First-principles data

1. low-density amorphous structure of InGaZnO4 at 5.53 grams per cubic centimetre, O atom (bonded to 1 In and 2 Ga; 3.95 Å from the defect) at interstitial H (charge -1; as a hydroxyl; nearest metals Ga at 2.4 Å, Zn at 2.5 Å, Zn at 2.5 Å, Zn at 2.9 Å and Ga at 3.1 Å): r2SCAN (remark: such values missed their lab check; a learned potential made the glass; it may ionize in a larger cell; metals trap two of the electrons, and in HSE06 such forms are almost never as stable as charge +1; includes a lasting rearrangement of the glass) C_Q(¹⁷O) 4.03 MHz, EFG tensor asymmetry 0.78